Calculated properties

* non-crystalline In–Ga–Zn oxide with [In]:[Ga]:[Zn] = 3:2:1, In atom (bonded to 5 O; 3.48 Å from the defect) at an O vacancy holding one H (charge -1; as H on metal; the missing O was bonded to 3 In; nearest metals In at 1.9 Å, In at 2.0 Å, In at 2.4 Å, In at 3.0 Å and Ga at 3.5 Å): DFT (r2SCAN) (remark: such values missed their lab check, which had only other elements; a learned potential made the glass; metals trap two of the electrons, and in HSE06 such forms are almost never as stable as charge +1) quadrupole coupling C_Q of ¹¹⁵In -100 MHz, field-gradient asymmetry η 0.61
* amorphous oxide of In and Zn in the atomic ratio 2:1, In atom (bonded to 6 O at 2.10 to 2.28 Å), non-defective cell, melt-quench realization 5: r²SCAN with semicore states (remark: such values missed their lab check, which had only other elements; a learned potential made the glass) quadrupole coupling C_Q of ¹¹⁵In -158 MHz